Crystal & System & Method & Remark & Result \\
\hline
interstitial O near the interface of SiO2 on Si0.75Ge0.25(110) strained to Si & 0.3 Å into the Si0.75Ge0.25 from interface 1, bonded to 2 Si at charge 0, bonded to 2 Si at charge -2 & HISS & one site in one model; one charge is only metastable; the same calculation in HSE06 missed its lab check & 0/-2 CTL relative to the Si$_{0.75}$Ge$_{0.25}$ VBM 2.88 eV \\
N on Si's site near the interface of pseudomorphic Si0.75Ge0.25 on Si(001) & 7.9 Å from interface 1 on the Si$_{0.75}$Ge$_{0.25}$ side & r2SCAN & one site in one model; the same calculation in HSE06 missed its lab check & 0/-1 CTL relative to the Si$_{0.75}$Ge$_{0.25}$ VBM 0.35 eV \\